[DFT (r2SCAN)] Al5P3As2 (R3m), +1.2% biaxial strain in the (0001) plane: lowest optical-branch frequency at the BZ center (negative for an imaginary mode) = 60.87 1/cm, average κL at room temperature = 51.82 W/mK, phonon thermal conductivity κph in the plane normal to c at room temperature = 61.95 W/mK, isotropic average of the lattice thermal conductivity tensor at room temperature in the absence of isotopic disorder = 51.82 W/mK
[DFT (PBEsol)] Ba2ScO3 (Immm), uniaxial [001] strain of +1.5%, laterally clamped: lowest optical-branch frequency at the BZ center (negative for an imaginary mode) = 80.12 1/cm
[DFT (r2SCAN)] SrCd2O3 (Immm): lowest optical-branch frequency at the BZ center (negative for an imaginary mode) = -125.6 1/cm
[DFT (r2SCAN)] MnP (Cmcm): lowest optical-branch frequency at the BZ center (negative for an imaginary mode) = -129.0 1/cm